{"compound": "tetragonal CaLa2Pt2", "space_group": "P4/mbm", "method": "DFT-PBEsol", "volume [Å^3/atom]": 25.5}
{"compound": "cubic Au4Ba3Sr", "space_group": "Im-3m", "system": "neutral Sr self-interstitial, 32-atom supercell", "method": "DFT-PBEsol", "average DOS within approximately ±0.4 eV of the Fermi level [states/eV per atom]": 0.685}